PW91 gives Mn6InSb [P-6m2, no. 187] (spin-restricted) a density of states within about 0.2 eV of the Fermi energy of 2.541 states/eV per atom. PBE predicts that Ni5Zn4Ga [P4/m, no. 83] (-3.6% axial strain in the [001] direction) has a density of states within about 0.2 eV of the Fermi energy of 0.446 states/eV per atom, an elastic strain energy of 5.194 meV atom⁻¹ and a uniaxial tensile stress (negative in compression) of -4.337 GPa. PBEsol gives HfMoN2 [P-6m2] a density of states within about 0.2 eV of the Fermi energy of 0.615 states/eV per atom and a mean Fermi velocity ⟨vF⟩ of 2.826 10⁵ m/s. WC gives CoPtNi2 [P2/m, no. 10] a density of states within about 0.2 eV of the Fermi energy of 1.351 states/eV per atom, a mean Fermi velocity ⟨vF⟩ of 2.509 10⁵ m/s, a spin polarisation in the vicinity of the Fermi level of -70.82 % and a maximum atom-resolved spin moment of 1.798 μB. r2SCAN gives Nb5Te4 [I4/m, no. 87] a density of states within about 0.2 eV of the Fermi energy of 0.578 states/eV per atom. TPSS gives TaVSe5 [I4mm] (at 6 GPa) a density of states within about 0.2 eV of the Fermi energy of 0.562 states/eV per atom and a maximum atom-resolved spin moment of 0.000 μB. PBEsol predicts that Pb2Cd [I4/mmm, no. 139] (remark: doubtful) has a density of states within about 0.2 eV of the Fermi energy of 0.376 states/eV per atom. PBEsol gives Ta3WC2N2 [Cm, no. 8] (+2.4% biaxial strain parallel to (100), zero out-of-plane strain) a density of states within about 0.2 eV of the Fermi energy of 0.396 states/eV per atom, an elastic strain energy of 31.66 meV atom⁻¹ and an average in-plane normal stress (+ tensile, − compressive) of 18.62 GPa. r2SCAN gives LiAg3Pd2H4 [Amm2] a density of states within about 0.2 eV of the Fermi energy of 0.111 states/eV per atom. LDA gives CoNiSi2 [P2_1, no. 4] (+2% [001] uniaxial strain, lateral dimensions fixed) a density of states within about 0.2 eV of the Fermi energy of 0.394 states/eV per atom, an elastic strain energy of 4.297 meV atom⁻¹ and a uniaxial tensile stress (negative in compression) of 6.375 GPa. PBEsol predicts that LuYTi2O6 [P4/mmm, no. 123] has a density of states within about 0.2 eV of the Fermi energy of 0.381 states/eV per atom. PBEsol gives GeSi3C3Sn [P3m1] (+3% biaxial strain in the (0001) plane) a density of states within about 0.2 eV of the Fermi energy of 0.115 states/eV per atom and an average in-plane normal stress (+ tensile, − compressive) of 7.428 GPa. rSCAN gives TaNb2N3 [P-3m1, no. 164] (under 10 GPa pressure) a density of states within about 0.2 eV of the Fermi energy of 0.418 states/eV per atom. PBE predicts that MoIrSi [F-43m, no. 216] has a density of states within about 0.2 eV of the Fermi energy of 0.750 states/eV per atom, a mean Fermi velocity ⟨vF⟩ of 3.719 10⁵ m/s, a Hill shear modulus of 66.28 GPa, a VRH-averaged elastic modulus E of 180.6 GPa, an elastic stiffness c11 of 284.2 GPa and an elastic stiffness c12 of 186.6 GPa. LDA predicts that 2H Cu3Al martensite (+1% biaxial strain parallel to (010), zero out-of-plane strain) has a density of states within about 0.2 eV of the Fermi energy of 0.337 states/eV per atom. PBE gives Fe2PCl [P-4m2, no. 115] a density of states within about 0.2 eV of the Fermi energy of 0.823 states/eV per atom, a mean Fermi velocity ⟨vF⟩ of 1.667 10⁵ m/s, a spin polarisation in the vicinity of the Fermi level of -79.20 % and a maximum atom-resolved spin moment of 2.088 μB. PBE predicts that TiNb2MoN4 [P3m1] (+1% biaxial strain in the (11-20) plane, other dimensions held) has a density of states within about 0.2 eV of the Fermi energy of 0.393 states/eV per atom, an elastic strain energy of 4.691 meV atom⁻¹ and an average in-plane normal stress (+ tensile, − compressive) of 7.335 GPa. rSCAN predicts that ReSTe [P-6m2, no. 187] has a density of states within about 0.2 eV of the Fermi energy of 0.842 states/eV per atom. PBEsol gives NbTa2CN2 [P-6m2] (on the lattice of NbW2CN2) a density of states within about 0.2 eV of the Fermi energy of 0.367 states/eV per atom, an orientationally averaged unscreened plasma frequency of 4.129 eV, a ħω_p,ab of 4.769 eV, a Drude plasma frequency for light polarized along c of 2.378 eV, a direction-averaged ρλ of 13.38 10⁻¹⁶ Ω m² and a basal-plane ρλ of 10.38 10⁻¹⁶ Ω m². LDA gives full-Heusler CrCo2Al a density of states within about 0.2 eV of the Fermi energy of 1.054 states/eV per atom, a mean Fermi velocity ⟨vF⟩ of 1.219 10⁵ m/s, a spin polarisation in the vicinity of the Fermi level of 95.90 % and a maximum atom-resolved spin moment of 1.380 μB. PBE gives TaNiSi [F-43m] a density of states within about 0.2 eV of the Fermi energy of 0.743 states/eV per atom, a mean Fermi velocity ⟨vF⟩ of 3.738 10⁵ m/s, a Hill shear modulus of 71.39 GPa, a VRH-averaged elastic modulus E of 190.0 GPa, an elastic stiffness c11 of 276.6 GPa and an elastic stiffness c12 of 142.2 GPa. rSCAN predicts that CdSn4S2Te3 [I4mm] (on the lattice of PbSn4S2Te3) has a density of states within about 0.2 eV of the Fermi energy of 0.133 states/eV per atom. PBE gives LuNi4Sn [F-43m, no. 216] a density of states within about 0.2 eV of the Fermi energy of 0.840 states/eV per atom. r2SCAN predicts that BaCrSb2 [I4/mmm, no. 139] has a density of states within about 0.2 eV of the Fermi energy of 0.679 states/eV per atom and a maximum atom-resolved spin moment of 3.743 μB.